First-principles data

A neutral Cu vacancy (site 2 of 3) in InCu3Ga4O8 (Pmm2) (32-atom cell, from the pure elements) was studied in PBEsol, where its formation energy equals 0.37 eV. Within MACE-MPA-0 (machine-learned potential), a neutral Co-on-Cr antisite in CrCoB (Fmmm) (36-atom cell, from the pure elements) is found to have a formation energy of -0.16 eV. A neutral Te vacancy (site 4 of 4) in Mo4SSe3Te4 (P1) (24-atom cell, from the pure elements) was studied in r2SCAN+rVV10, where its formation energy equals 2.29 eV. Within HSE06, Al_Nb[0] (site 1 of 2) in Al₄Nb₃C₆ (R3̄m, rhombohedral) (pure-element reservoirs, 52-atom supercell) (remark: doubtful: it includes the strain energy of another functional's geometry) is found to have a formation energy of 2.45 eV. Within r2SCAN+D3(BJ)-ATM, a neutral Hf vacancy in HfZrSe3Te (P-3m1) (36-atom cell, from the pure elements) is found to have a formation energy of 8.06 eV. A neutral C vacancy (next to 6 Ti) in HfTi2C2N (P3m1) (54-atom cell, from the pure elements) was studied in r2SCAN, where its formation energy equals 1.39 eV. Si_Sn[0] in SnGe₁₀Si (P3m1, trigonal) (pure-element reservoirs, 48-atom supercell) was studied in LDA, where its formation energy equals -0.19 eV. Within r2SCAN+SOC, Vac_S[0] (next to 1 Ga and 3 In) in ordered In₂.₅Ga₀.₅S₄ (I4̄, tetragonal) (pure-element reservoirs, 28-atom supercell) (remark: doubtful: it includes the strain energy of another functional's geometry) is found to have a formation energy of 1.63 eV. Within TPSS, Vac_Ge[0] (site 2 of 7) in SnGe₁₁ (Pmm2, orthorhombic) (Ge-rich case, periodic cell with 24 atoms) (remark: doubtful: it includes the strain energy of another functional's geometry) is found to have a formation energy of 1.29 eV. Within PBEsol, Vac_C[0] in Si₄C (C2, monoclinic) (Si-rich case, periodic cell with 40 atoms) (remark: doubtful: the cell isn't fully relaxed) is found to have a formation energy of 2.15 eV. Vac_Zn[0] (6-fold site) in MgZn₃Sn₂O₈ (Imm2, orthorhombic) (pure-element reservoirs, 28-atom supercell) was studied in MACE-MPA-0 (machine-learned potential), where its formation energy equals 4.87 eV. Vac_I[0] (site 2 of 2) in MoTlOI₄ (P1, triclinic) (pure-element reservoirs, 28-atom supercell) was studied in r2SCAN (remark: not the ground state; doubtful: it includes the strain energy of another functional's geometry), where its formation energy equals 1.46 eV.